Fe6PdCuAl8 [P4/mmm] by r2SCAN meta-GGA → ΔEf -0.30 eV atom⁻¹
SrSc2IrO6 [P-3m1] by r2SCAN meta-GGA → ρ 6.52 g/cm3, decomposition energy (negative if stable) 358 meV/atom, atomization energy per atom 5.92 eV atom⁻¹, N(EF) 0.10 per eV per atom
K2V2S5 (010) [C2/c] by r2SCAN+rVV10 → surface energy per unit area 0.26 J m-2
BaSe2S [P-42_1m] by r2SCAN+rVV10 → mean atomic volume 27.4 Å³ per atom
CrRuAl3 [Cmcm] by r2SCAN meta-GGA → ΔEf -0.47 eV atom⁻¹
Sn7Se50 [P1], ISPIN = 1 by r2SCAN+rVV10 → ρ 5.00 g/cm3, atomization energy per atom 2.94 eV atom⁻¹
Cs4WS5 [P2_13] by r2SCAN meta-GGA → ΔEf -1.16 eV atom⁻¹
CrSn2O6 [Pbcn] by r2SCAN+U+rVV10 → ΔEf -1.96 eV atom⁻¹